orthorhombic Hf$_{3}$AlN in Cmcm; DFT-r2SCAN; density: 11.52 g/cm³; energy above competing phases: -35 meV/atom; cohesive energy: 6.54 eV/atom; states at Fermi level: 0.46 per eV per atom [measured: Hf3AlN (phase not stated): density 11.2 g/cm³ (ceramic)]
orthorhombic LiAgS in Cmcm; vdW-DF-cx; density: 4.43 g/cm³
orthorhombic NaSrAu$_{4}$ in Imm2; DFT-PBEsol; density: 11.02 g/cm³; states at Fermi level: 0.28 per eV per atom
monoclinic LaBiNb$_{2}$O$_{8}$ in C2; r2SCAN+rVV10; density: 6.85 g/cm³; energy above competing phases: 7 meV/atom; cohesive energy: 6.50 eV/atom
cubic Ca$_{3}$BiO in Pm$\bar{3}$m; DFT-r2SCAN; density: 5.03 g/cm³; energy above competing phases: 152 meV/atom; cohesive energy: 3.98 eV/atom; states at Fermi level: 0.54 per eV per atom
NaBeF3 in P21; DFT-r2SCAN; density: 2.50 g/cm³; energy above competing phases: 22 meV/atom; cohesive energy: 4.81 eV/atom
tetragonal CuGaGe$_{2}$P$_{4}$ in I$\bar{4}$; DFT-r2SCAN; density: 4.32 g/cm³; energy above competing phases: -13 meV/atom; cohesive energy: 3.75 eV/atom
orthorhombic SnF$_{2}$ in Ama2; DFT-r2SCAN; density: 4.80 g/cm³; energy above competing phases: 38 meV/atom; cohesive energy: 4.04 eV/atom [measured: SnF2 (C2/c): cohesive energy 3.81 eV per atom (heats of formation); SnF2 (monoclinic, C2/c): density 4.78 g/cm³ (292 K)]
HfS2I2 in C2/m; r2SCAN+rVV10; density: 5.31 g/cm³; energy above competing phases: 37 meV/atom; cohesive energy: 4.20 eV/atom
LiYPt2As2 in P63/mmc; DFT-r2SCAN; density: 10.08 g/cm³; energy above competing phases: 43 meV/atom; cohesive energy: 4.79 eV/atom; states at Fermi level: 0.32 per eV per atom
monoclinic Pd$_{2}$PtH$_{2}$ in Cc; DFT-r2SCAN; density: 12.95 g/cm³; cohesive energy: 3.77 eV/atom; states at Fermi level: 0.257 per eV per atom
tetragonal NiMnN in P4/mmm; DFT-r2SCAN; density: 7.01 g/cm³; energy above competing phases: 21 meV/atom; cohesive energy: 4.60 eV/atom; states at Fermi level: 0.23 per eV per atom
monoclinic Li$_{3}$Be$_{2}$I$_{7}$ in C2; r2SCAN+rVV10; density: 4.05 g/cm³; energy above competing phases: 45 meV/atom; cohesive energy: 2.86 eV/atom
BaHoCu2O5 in P4/mmm; DFT-r2SCAN; density: 7.65 g/cm³; energy above competing phases: 22 meV/atom; states at Fermi level: 0.04 per eV per atom
NiAs-type TiTe; r2SCAN+rVV10; density: 6.92 g/cm³; energy above competing phases: 113 meV/atom; cohesive energy: 4.42 eV/atom; states at Fermi level: 0.74 per eV per atom
trigonal Li$_{3}$AcBi$_{2}$ in P$\bar{3}$m1; r2SCAN+rVV10; density: 7.18 g/cm³; energy above competing phases: -32 meV/atom; cohesive energy: 3.17 eV/atom